First-principles data

CaLa₄Y₃Te₈ [R3̄m]; r2SCAN+rVV10; distance between the nearest yttrium and tellurium atoms 3.09 Å; distance between the nearest calcium and tellurium atoms 3.10 Å; distance between the nearest lanthanum and tellurium atoms 3.23 Å